formula & symmetry & system & functional & computed direct gap E$_{g}$,dir [eV] \\
\hline
ScGeBiTe4 & - & sheet, +3% biaxial strain in its plane & r2SCAN & 0.928 \\
tetragonal ordered GaP$_{0.4}$As$_{0.2}$Sb$_{0.4}$ & I$\bar{4}$m2, tetragonal & under biaxial strain of -2% in the (001) plane & PBEsol & 0.285 \\
LiNbO3-type ZnPbO3 & R3c & - & HSE06 & 1.130 \\
Zr4N2O5 & I4cm & -2% biaxial strain in the (110) plane & rev-vdW-DF2 & 2.435 \\